Simulation summary

## BiRh2 [Fm-3m]
r2SCAN meta-GGA results
volumetric mass density: 11.76 g cm⁻³
mean NN distance: 2.669 Å
lattice parameter along the a axis: 6.165 Å
Bi-site bond length averaged over the 8 nearest neighbours: 2.669 Å

## α-silver antimony disulfide [C2/c], +1.5% uniaxial strain along [001], other dimensions held
PBE0@PBE results
calculated minimum direct band gap: 3.010 eV
measured: unstrained AgSbS2 (miargyrite, C2/c): band gap 1.7 eV

## Si2TaZr [R-3m], +2% biaxial strain in the (0001) plane
WC results
remark: doubtful: it includes the strain energy of another functional's geometry
strain energy: 4.230 meV atom⁻¹

## BiSbSeTe2, 2D sheet
DFT-LDA results
electron affinity χ: 4.62 eV